Crystal	System	expt.	Method	Result
zinc-blende BeTe	P = 2 GPa	BeTe (F-43m) at ambient pressure: smallest direct gap 4.1 eV (298 K)	GW (G₀W₀@PBE)	theoretical Eg (direct) 4.687 eV
half-Heusler CoTiAs	-	-	LDA	theoretical band-gap energy 1.39 eV